{"compound": "NdTl3", "space_group": "Pm-3m, #221", "method": "r2SCAN meta-GGA", "plasma energy ħω_p [eV]": 6.0, "RMS Fermi speed [×10⁶ m/s]": 0.89, "logarithmic average phonon frequency ω_log [meV]": 7.3, "Allen–Dynes root-mean-square phonon frequency ω2 [meV]": 8.5, "λ⟨ω²⟩ [meV²]": 42, "energy below which phonons contribute 50% of the EPC constant λ [meV]": 7.2}
{"compound": "LaRhGe2", "space_group": "Cmcm, #63", "method": "r2SCAN meta-GGA", "plasma energy ħω_p [eV]": 4.6, "RMS Fermi speed [×10⁶ m/s]": 0.62, "logarithmic average phonon frequency ω_log [meV]": 12, "Allen–Dynes root-mean-square phonon frequency ω2 [meV]": 15, "λ⟨ω²⟩ [meV²]": 130, "energy below which phonons contribute 50% of the EPC constant λ [meV]": 12}